Calculated properties

We ran PET-OMat-S (machine-learned potential) on rhombohedral GeSb<sub>2</sub>Se<sub>2</sub>Te<sub>2</sub> (R-3m) (under biaxial strain of +1.5% in the (0001) plane) and found that its energy relative to the unstrained cell is 2.842 meV/atom and its mean in-plane stress, positive in tension is 0.950 GPa. We ran PET-MAD-S 1.6 (machine-learned potential) on trigonal AlGaN<sub>2</sub> (P3m1) ((10-10) plane strained biaxially by +1.5%, remaining dimensions unchanged) and found that its energy relative to the unstrained cell is 6.926 meV/atom and its mean in-plane stress, positive in tension is 6.566 GPa.